Computed values

Task: estimate the TM result for As4GaIn2Sb in I-42m (remark: doubtful: it includes the strain energy of another functional's geometry).
Answer: heat of formation 0.01 eV atom⁻¹

Task: estimate the hybrid DFT (HSE06) result for Ir4W in I4/m.
Answer: average DOS within approximately ±0.2 eV of the Fermi level 0.627 states/eV per atom

Task: estimate the DFT (PBEsol) result for Rb2S4SbSc in P2/m.
Answer: shear modulus (VRH average) 28.65 GPa, E_Hill 71.64 GPa, Hill-averaged Poisson ratio 0.250, aggregate compressional wave velocity VP 4.732 km/s and transverse wave speed cT in a polycrystalline solid 2.730 km/s

Q: What does SG4 give for SSeTe2Zn4 in Cm (+1.6% [001] uniaxial strain)?
A: The volume is 24.3 Å3/atom.